{"compound": "potassium trisulfide(100) slab", "space_group": "Cmc2_1", "system": "film 10.8 angstroms in thickness", "method": "PET-OMAD-S (machine-learned potential)", "surface energy [J/m²]": 0.26}
{"compound": "Na2Tl3Br5(110) slab", "space_group": "C2/m", "system": "film 8.4 angstroms in thickness", "method": "GAM", "remark": "doubtful: it includes the strain energy of another functional's geometry", "surface energy [J/m²]": 0.22}
{"compound": "barium stannate(11-20) slab", "space_group": "R-3", "system": "film 5.7 angstroms in thickness", "method": "AM05", "remark": "doubtful: it includes the strain energy of another functional's geometry", "surface energy [J/m²]": 0.68}
{"compound": "BeHgS2(100) slab", "space_group": "Pmn2_1", "system": "film 5.5 angstroms in thickness", "method": "GGA-PBEsol", "surface energy [J/m²]": 0.37}
{"compound": "YIrBi(10-10) slab", "space_group": "P-62m", "system": "film 13.1 angstroms in thickness", "method": "vdW-DF-cx", "remark": "doubtful: it includes the strain energy of another functional's geometry", "surface energy [J/m²]": 1.35}
{"compound": "ZrAgAl(11-20) slab", "space_group": "P6_3/mmc", "system": "film 9.1 angstroms in thickness", "method": "PET-MAD-S 1.6 (machine-learned potential)", "surface energy [J/m²]": 1.60}
{"compound": "PtNi2Si4(11-20) slab", "space_group": "R-3m", "system": "film 9.2 angstroms in thickness", "method": "SCAN+rVV10", "remark": "doubtful: it includes the strain energy of another functional's geometry", "surface energy [J/m²]": 1.90}
{"compound": "Nb2CoSi2", "space_group": "C2/m", "system": "(100) surface, 8.4 Å film", "method": "PET-OMat-S (machine-learned potential)", "surface energy [J/m²]": 2.42}